DFT results

We ran r2SCAN meta-GGA on MgSc4Al5 in P4/mmm and found that its volume is 19.1 Å^3/atom.
When Sn2MnTe4 in C2/m (spins parallel) is calculated with DFT (PBEsol), the N(E) within ~0.4 eV of EF is 0.467 states/eV per atom, the spin polarization near EF is 13.74 % and the maximum site-projected spin moment is 3.568 μB.
We ran PET-OMat-S (machine-learned potential) on Sn₂PtLaSi in I4mm and found that its C44 is 34.51 GPa, its isotropic Poisson ratio (VRH) is 0.333, its aggregate compressional wave velocity VP is 3.867 km s⁻¹, its transverse wave speed cT in a polycrystalline solid is 1.938 km s⁻¹ and its ΘD (elastic) is 226.6 K.
When ordered Mg₀.₅Zn₁.₅LaAl₂ in P4̄m2 is calculated with PET-OMAD-S (machine-learned potential), the G_VRH is 35.00 GPa, the VRH-averaged elastic modulus E is 89.06 GPa, the C11 is 97.06 GPa, the C12 is 48.17 GPa, the C13 is 48.64 GPa and the C33 is 101.8 GPa.